Simulation summary

clean anatase TiO₂(101) surface, reaction ZnEt* → Zn* + Et* (further dissociation; following ZnEt2 → ZnEt* + Et*; the grafted Zn is bonded to two O of the surface), A = 1.16 nm² per surface cell by r2SCAN+rVV10 (remark: not checked against measurements; a lower path may exist) -> activation energy E_a 1.38 eV, activation energy for the back reaction 0.01 eV
OH/H₂O-terminated GaN(0001) (3:1 ratio, one ligand on every top Ga), etch step *Ga + *OH + HF(g) + H2O(g) → *Ga-F + H2O(g) + H2O(g) (HF turning OH into H2O, with H2O as the proton's relay), surface area of 1.05 nm² per cell by rev-vdW-DF2//r2SCAN+rVV10 (remark: not checked against measurements; a barrierless path may exist; a lower path may exist; other bonds change too; the polar slab has an unscreened field; the surface is metastable, as it has a lower form) -> energy barrier referenced to an intermediate 0.56 eV
OH-terminated SiO₂(101) (α-cristobalite, single silanols, 4.9 OH nm⁻²), etch step (*O)SiCl3 + HF(g) → *OH + SiCl3F(g) (HF breaking the last Si-O back bond; once the site has reacted with 2 HCl), simulation cell of 1.63 nm² by RPBE//r2SCAN+rVV10 (remark: r2SCAN+rVV10 missed its lab check on barriers) -> reaction barrier measured from the adsorbed initial state 1.64 eV, ΔE‡ measured from the separated reactants 1.43 eV, transition-state energy relative to the adsorbed products 1.84 eV
non-crystalline Si₃N₄ with surface concentrations [NH₂] = 4.3 nm⁻² and [NH] = 4.3 nm⁻², etch step (*N)2(*NH)Si(NH2) + HF(g) + H2O(g) → (*N)(*NH)SiF(NH2) + *NH + H2O(g) (HF breaking the Si-N back bond (to *N), with H2O as the proton's relay), initial coordination shell of the reacting Si: 4 N at 1.71, 1.71, 1.81 and 1.85 Å, scissile bond 1.81 Å, supercell area 1.16 nm² by rev-vdW-DF2//r2SCAN+rVV10 (remark: r2SCAN+rVV10 missed its lab check on barriers; a lower path may exist; its edge-sharing tetrahedra may be unusually reactive; one patch of a glass that a learned potential made; one site of one small amorphous model; the surface is metastable, as it has a lower form) -> reaction barrier measured from the adsorbed initial state 1.36 eV, ΔE‡ measured from the separated reactants -0.32 eV, transition-state energy relative to the adsorbed products 1.14 eV